Calculated properties

[DFT (r2SCAN)] (110)-oriented Mo₄BSi surface (space group P4/mcc, no. 124), 8.1 Å thick: density of states within about 0.2 eV of the Fermi level = 0.777 states/eV per atom
[DFT-PBEsol] Y₂LuScO₆ (space group P6̄m2, no. 187), neutral vacant Y site, pure-element reservoirs, 30-atom supercell: formation energy = 12.7 eV
[DFT-PBEsol] CaEuGeAs₂ (space group Cm, no. 8): mean distance from Ca to its 6 nearest neighbours = 3.050 Å, mean distance from Eu to its 6 nearest neighbours = 3.057 Å
[DFT (r2SCAN)] (010)-oriented Ge₉C surface (space group Cm, no. 8), 3.9 Å thick: surface energy = 0.8 J/m²
[HLE17] SrMg₄Zn (space group Pmma, no. 51), neutral vacant Mg site (next to 8 Mg, 2 Sr and 2 Zn), simulation box of 24 atoms: density of states within about 0.4 eV of the Fermi level = 0.517 states/eV per atom
[DFT-PBEsol] GeO₂ (germanium oxide) (space group Pnma, no. 62), (100) facet, 4.8 Å thick: ionization energy = 7.4 eV
[hybrid DFT (HSE06)] InP, (100) film, about 14 Å thick, with As for the outermost P: electron affinity = 3.8 eV
[DFT-PBEsol] Ba3La6CoCu2 (space group P-31m) (remark: doubtful: the cell and its end members may not have kept one structure): energy of mixing from BaLa2Co and BaLa2Cu in the P-3m1 structure = -20.15 meV/atom
[DFT (r2SCAN)] (001)-oriented HfTiBi surface (space group Pnma, no. 62), 9.1 Å thick: surface energy = 1.3 J/m²
[MACE-MPA-0 (machine-learned potential)] BaAl₂Ga₂O₇ (space group P6₃/m, no. 176): shear modulus (Hill average) = 67.02 GPa, Young's modulus (Hill average) = 173.2 GPa, elastic constant C11 = 219.4 GPa, elastic constant C12 = 110.0 GPa, elastic constant C13 = 77.31 GPa, elastic constant C33 = 287.1 GPa
[DFT-PBEsol] Ta₂WMo (space group P4mm, no. 99): formation energy = -0.1 eV per atom
[ωB97X] K₂NaGaI₄ (space group P2/m, no. 10), Se substituting for I (next to 2 Ga, 3 K and 1 Na), with 25% selenium (remark: doubtful): net spin moment of the cell = 0.333 μB, largest spin moment on one atom = 0.122 μB
[vdW-DF3-opt1] hexagonal tantalum diboride, Br substituting for B, 1 in every 16 substituted: density of states within about 0.4 eV of the Fermi level = 0.295 states/eV per atom
[optB88-vdW] Fe₁₇NiGa₆ (space group C2, no. 5): density of states within about 0.4 eV of the Fermi level = 0.751 states/eV per atom, spin polarisation near the Fermi level = -29.20 %, largest spin moment on one atom = 2.295 μB
[hybrid DFT (HSE06)] (010)-oriented KTl₂Br₃ surface (space group Immm, no. 71), 9.8 Å thick: mean distance to the nearest neighbour = 3.288 Å, distance between the film's outermost nuclei = 6.651 Å, shortest distance between two atoms = 3.241 Å
[DFT-PBEsol] Sc14HfTi (space group Amm2), neutral Ti interstitial, 32-atom cell: density of states within about 0.4 eV of the Fermi level = 1.457 states/eV per atom